r2SCAN run on Nb3Co4B7 (Cmcm, No. 63) finished: compression modulus = 297 GPa
r2SCAN run on YSc2Ir (Pnma) finished: worst-axis resistivity scaling figure of merit ρ0 × λ = 32.3 ×10⁻¹⁶ Ω m², degree of spin polarization of the current = -18 %
r2SCAN+rVV10 run on Rb3Pr2AcTe6 (C2/m) finished: mh* along a = 0.49 mₑ, hole mass along the b-axis = 0.49 mₑ, effective mass of holes along c* = 2.3 mₑ
HSE06 run on Hg3S2 (Fdd2, No. 43) finished: calculated E_gap = 2.04 eV
r2SCAN+rVV10 run on KTl2I3 (Immm, No. 71) finished: hole mass along the b-axis = 0.37 mₑ, mh* along a = 1.1 mₑ, m*h,∥c = 1.2 mₑ
r2SCAN+rVV10 run on SbTe2Se6 (C2/m, No. 12) finished: compression modulus = 32 GPa
r2SCAN run on SrAl (Pmmn) finished: nearest-neighbour Al–Al distance = 2.73 Å, distance between the nearest strontium and aluminum atoms = 3.38 Å
HSE06 run on LaScIrO6 (P-31c, No. 163) finished: calculated direct gap Eg^dir = 2.03 eV
r2SCAN run on LaZrCo10 (Pmmm, No. 47) finished: Zr quadrupolar coupling constant CQ (absolute value) = 46.6 MHz, maximum zirconium nuclear quadrupole resonance (NQR) frequency = 14.0 MHz
r2SCAN run on SrFe2C2 (I4/mmm, No. 139) finished: abs. cross section per particle volume (small sphere in water, 400–700 nm) = 21 μm²/μm³, abs. cross section per particle volume (small sphere in water, 700–1350 nm) = 6.3 μm²/μm³
r2SCAN+rVV10 shifted to the HSE06 gap run on C11H12O5 (P1, No. 1) finished: n∞ = 1.71, high-frequency relative permittivity = 2.94, RI at 589 nm = 1.75, long-wavelength Δn = 0.308, optical birefringence at 589 nm = 0.338, V-number = 30
r2SCAN shifted to the HSE06 gap run on MgInIO6 (P-31c, No. 163) finished: direct-transition absorption onset at α = 1 × 10⁴ cm⁻¹ = 3.98 eV, calculated absorption onset energy minus bandgap = 0.25 eV, direct-transition absorption onset at α = 10 × 10⁴ cm⁻¹ = 5.14 eV, direct-transition absorption coefficient α(589 nm) = 0.00 per μm, theoretical maximum power conversion efficiency of a 0.5 μm thick solar cell from direct absorption = 0.0 %